Relaxed structures from a DFT study of an O vacancy near the interface of SiO2 on the polar faces of 4H-SiC

They can include metastable forms and reference structures, such as a clean host or a free molecule. Learned potentials proposed many of the starting structures, and made any amorphous part.

A reaction's end (C91H9O62Si120, net moment 1 μB), relaxed in HSE06:
282
Lattice="11.0972 0 0 -0.4268 11.089 0 -0.8096 0.6209 25.9901" pbc="T T T"
C 4.051 4.638 0.517
C 3.164 7.63 0.639
C 7.96 1.05 0.74
C 4.924 1.642 0.662
C 0.963 5.305 0.733
C 6.147 6.865 0.711
C 8.259 9.039 0.695
C 10.845 0.116 0.78
C 1.881 2.385 0.773
C 10.009 3.058 0.806
C 7.028 3.894 0.786
C 9.176 6.072 0.82
C 0.175 8.293 0.813
C 5.301 9.823 0.788
C 2.312 10.563 0.77
Si 3.62 2.903 1.248
Si 2.746 5.857 1.181
Si 5.73 5.132 1.301
Si 4.871 8.091 1.34
Si 7.029 10.331 1.282
Si 1.454 0.664 1.391
Si 6.592 2.179 1.356
Si 0.603 3.584 1.397
Si 8.731 4.323 1.403
Si -0.232 6.588 1.446
Si 7.846 7.328 1.351
Si 1.889 8.822 1.353
Si 9.971 9.502 1.38
Si 4.029 11.047 1.369
Si 9.628 1.369 1.51
C 2.748 5.845 3.131
C 6.593 2.152 3.241
C 3.618 2.9 3.171
C 5.725 5.112 3.2
C 7.873 7.322 3.235
C 4.876 8.075 3.221
C 1.903 8.806 3.238
C 7.032 10.314 3.197
C 4.033 11.037 3.246
C 1.467 0.669 3.268
C 9.601 1.389 3.341
C 0.618 3.611 3.272
C 8.733 4.358 3.272
C -0.223 6.573 3.297
C 9.995 9.521 3.261
Si 5.309 3.388 3.846
Si 2.341 4.127 3.827
Si 4.447 6.342 3.826
Si 6.59 8.573 3.838
Si 6.169 0.43 3.864
Si 3.184 1.179 3.861
Si 0.21 1.896 3.926
Si 8.297 2.633 3.895
Si 10.444 4.845 3.897
Si 7.436 5.596 3.856
Si 1.496 7.073 3.855
Si 9.579 7.805 3.89
Si 3.605 9.308 3.868
Si 0.616 10.026 3.882
Si 8.725 10.751 3.902
C 5.315 3.379 5.744
C 2.346 4.124 5.735
C 7.443 5.595 5.745
C 4.456 6.342 5.727
C 1.497 7.072 5.748
C 6.592 8.564 5.735
C 6.172 0.415 5.754
C 3.186 1.172 5.761
C 0.204 1.895 5.797
C 8.298 2.63 5.772
C 10.445 4.848 5.772
C 9.586 7.806 5.77
C 3.61 9.303 5.76
C 0.624 10.028 5.774
C 8.726 10.752 5.78
Si 1.485 0.666 6.403
Si 9.581 1.393 6.385
Si 6.587 2.136 6.377
Si 3.616 2.891 6.387
Si 0.643 3.627 6.381
Si 8.729 4.359 6.371
Si 5.731 5.11 6.359
Si 2.766 5.843 6.382
Si -0.213 6.577 6.369
Si 7.866 7.325 6.359
Si 4.887 8.065 6.369
Si 1.911 8.797 6.388
Si 10.014 9.53 6.397
Si 7.017 10.276 6.394
Si 4.039 11.025 6.39
C 8.736 4.354 8.247
C 5.731 5.109 8.24
C -0.205 6.579 8.242
C 7.867 7.329 8.232
C 1.486 0.667 8.29
C 9.583 1.388 8.254
C 6.586 2.124 8.257
C 3.619 2.883 8.284
C 0.651 3.626 8.256
C 2.766 5.839 8.277
C 4.892 8.061 8.262
C 1.914 8.795 8.277
C 10.019 9.533 8.277
C 7.02 10.277 8.283
C 4.041 11.019 8.284
Si 10.047 3.102 8.845
Si 6.997 3.855 8.832
Si 9.17 6.111 8.819
Si 7.88 0.916 8.911
Si 4.888 1.649 8.938
Si 1.917 2.398 8.922
Si 4.04 4.606 8.916
Si 1.06 5.343 8.907
Si 6.17 6.828 8.885
Si 3.196 7.563 8.913
Si 0.206 8.298 8.897
Si 8.305 9.041 8.894
Si 5.314 9.781 8.918
Si 2.339 10.52 8.914
Si -0.657 11.263 8.904
C 10.061 3.087 10.704
C 6.991 3.844 10.681
C 9.173 6.113 10.664
C 7.886 0.918 10.818
C 1.917 2.405 10.825
C 4.047 4.604 10.821
C 1.062 5.337 10.813
C 6.174 6.824 10.78
C 3.203 7.563 10.817
C 0.206 8.289 10.784
C 8.31 9.035 10.781
C 5.318 9.778 10.819
C 2.339 10.52 10.801
C -0.658 11.269 10.794
C 4.887 1.647 10.865
Si 8.741 4.348 11.086
Si 1.483 0.671 11.404
Si 9.595 1.419 11.448
Si 6.613 2.161 11.446
Si 0.612 3.617 11.45
Si 5.78 5.087 11.388
Si 2.774 5.839 11.45
Si -0.247 6.554 11.389
Si 7.894 7.291 11.376
Si 1.908 8.794 11.414
Si 10.025 9.535 11.386
Si 7.037 10.268 11.418
Si 3.608 2.897 11.498
Si 4.911 8.054 11.459
Si 4.033 10.994 11.478
C 8.748 4.329 12.809
C 1.49 0.673 13.261
C 5.828 5.073 13.271
C -0.272 6.521 13.286
C 7.916 7.255 13.267
C 1.893 8.792 13.288
C 10.033 9.547 13.254
C 7.046 10.257 13.291
C 9.591 1.441 13.422
C 6.628 2.172 13.377
C 0.572 3.62 13.399
C 2.795 5.853 13.354
C 4.931 8.046 13.4
C 4.038 10.977 13.407
C 3.588 2.918 13.459
Si 10.203 4.784 13.835
Si 7.649 5.427 13.785
Si 9.61 7.803 13.833
Si 6.211 0.406 13.931
Si 8.365 2.871 13.866
Si 4.566 6.291 13.924
Si 1.431 7.066 13.885
Si 6.681 8.512 13.941
Si 0.631 10.04 13.876
Si 8.743 10.757 13.919
Si 3.175 1.144 13.96
Si 0.233 1.868 13.98
Si 5.353 3.407 13.964
Si 2.249 4.195 14.038
Si 3.572 9.209 14.03
C 8.731 4.396 15.126
H 1.266 7.141 15.331
O 9.556 7.924 15.461
O 0.683 10.217 15.52
O 8.752 10.483 15.547
O 5.837 11.43 15.538
O 2.965 1.035 15.597
O 0.43 1.662 15.639
O 5.477 3.621 15.601
O 4.795 6.153 15.555
O 7.011 8.529 15.567
O 3.345 8.941 15.648
O 1.98 4.494 15.652
Si 8.498 8.975 16.116
Si 1.528 0.552 16.206
H 8.718 4.437 16.212
Si 5.158 4.905 16.537
H 10.286 1.782 17.036
Si 6.232 0.552 17.134
Si 2.36 5.16 17.089
O 2.414 6.773 17.079
Si 3.078 8.255 17.108
O 7.265 1.778 17.443
O 3.837 4.608 17.421
H 4.567 2.238 17.637
O 6.225 5.235 17.696
O 8.77 8.892 17.681
O 1.637 0.425 17.807
O 4.533 8.168 17.797
O 6.282 10.237 17.829
O 9.887 1.532 17.877
O 2.081 9.119 18.045
O 1.46 4.616 18.317
Si 8.512 2.156 18.404
O 8.65 3.773 18.558
Si 5.627 8.994 18.637
O 8.974 6.452 18.722
Si 8.412 7.956 18.938
Si 1.475 10.34 18.92
Si 4.426 2.435 19.076
O 6.798 7.972 19.066
Si 5.812 5.144 19.306
O 2.862 2.619 19.434
Si 8.643 5.076 19.52
O 5.292 3.657 19.651
Si 1.788 3.778 19.679
H 4.821 6.139 19.7
O 0.078 10.041 19.663
O 5.017 1.119 19.807
O 8.174 1.464 19.819
O 4.907 9.562 19.956
O 2.529 10.688 20.113
O 0.424 3.092 20.194
O 7.177 5.292 20.159
O 9.06 8.607 20.252
Si 4.101 10.841 20.499
O 9.689 4.884 20.726
Si 10.09 9.71 20.814
O 2.361 4.739 20.875
Si 8.684 1.186 21.309
Si -0.572 3.65 21.346
O 9.245 10.992 21.321
O 9.534 2.476 21.792
O 1.023 6.748 21.787
O -0.259 9.053 22.09
O 4.51 10.927 22.059
O 7.366 1.003 22.243
Si 1.617 5.298 22.2
O 0.381 4.266 22.523
Si 0.168 7.678 22.79
Si 5.617 11.591 23.042
O 9.951 6.826 23.242
O 2.515 5.537 23.524
O 5.234 1.588 23.894
O 8.833 4.467 24.128
O 1.122 7.954 24.073
O 4.071 3.707 24.23
O 6.113 10.606 24.21
O 5.063 5.992 24.328
O 3.926 8.185 24.282
O 6.672 8.236 24.305
O 8.675 10.413 24.349
O 2.614 1.585 24.384
O 9.785 2.05 24.354
O 2.393 10.129 24.352
O -0.01 11.232 24.359
Si 9.585 5.886 24.496
Si 3.66 5.185 24.619
Si 4.059 2.217 24.773
Si 5.308 7.513 24.835
Si 2.436 8.574 24.782
Si 7.283 9.687 24.824
Si 1.492 11.322 24.919
Si 9.626 11.637 24.909
Si 8.805 3.129 25.072
O -0.103 5.676 25.312
O 7.466 2.131 25.354
O 8.543 6.76 25.381
H 0.991 3.015 25.669
H 6.252 4.505 25.682
H -0.65 8.865 25.71
H 4.466 10.456 25.685
